[CCSD(T)//ωB97X-D3(BJ)] LaCl3⁻ formation through loss of neutral C2H4 in DEA to gaseous LaCl3(C2H4) (remark: not checked against measurements): thermochemical threshold energy at 0 K = -0.82 eV
[r2SCAN-D4//ωB97X-D3(BJ)] gas-phase reaction e + SiH2(PH3) → PH3⁺ + SiH2 + 2e (remark: not checked against measurements): thermochemical threshold energy at 0 K = 10.93 eV
[B2GP-PLYP-D3(BJ)//ωB97X-D3(BJ)] the gas-phase dissociative electron attachment e⁻ + GaCl2(dmae) → GaCl2 + dmae⁻, dmae: 2-dimethylaminoethoxo (remark: not checked against measurements): thermochemical threshold energy at 0 K = 3.20 eV
[CCSD(T)//ωB97X-D3(BJ)] the gas-phase ion-pair formation e⁻ + AsHI → AsI⁺ + H⁻ + e⁻ (remark: not checked against measurements): thermochemical threshold energy at 0 K = 10.38 eV
[CCSD(T)//ωB97X-D3(BJ)] Ti(SiH3)Cl2⁻ formation by electron attachment to gas-phase Ti(SiH3)Cl3 with loss of a neutral chlorine atom (remark: not checked against measurements; some of this molecule's thresholds have a large triples correction): thermochemical threshold energy at 0 K = 2.27 eV
[CCSD(T)//ωB97X-D3(BJ)] electron-impact dissociative attachment of ClO3F gas forming ClO3 and F⁻ (remark: not checked against measurements): thermochemical threshold energy at 0 K = -0.63 eV
[PBE0-D3(BJ)//ωB97X-D3(BJ)] fragmentation of gas-phase CH2=CHCN into neutral CHCHCN and the atomic hydrogen anion upon electron capture, parent molecule: acrylonitrile (remark: not checked against measurements): thermochemical threshold energy at 0 K = 4.10 eV
[r2SCAN-D4//ωB97X-D3(BJ)] the gas-phase dissociative electron attachment e⁻ + SiH(OMe)2 → Si(OMe)2 + H⁻ (remark: not checked against measurements): thermochemical threshold energy at 0 K = 1.24 eV